Computed values

Crystal; Case; Functional; Remark; Result
a-Ga-Zn-O (Ga:Zn = 2:1) containing an H_i defect; 168-atom sample no. 1; HISS + transition-state theory with r²SCAN prefactors; "a learned potential made the glass; the activation energy is too high, to judge by measurements"; log₁₀(D₀ / cm² s⁻¹) for charge state +1, 100–400 °C 0.1
oxygen vacancy in amorphous mixed Ga–Zn oxide, metal ratio Ga:Zn = 5:1; 174-atom sample no. 1; DD-PBE0 + transition-state theory with r²SCAN prefactors; "a learned potential made the glass; not checked against measurements; corrected for the glass's own relaxation; a lower path may be missing"; log₁₀(D₀ / cm² s⁻¹) for charge state +2, 100–400 °C -1.7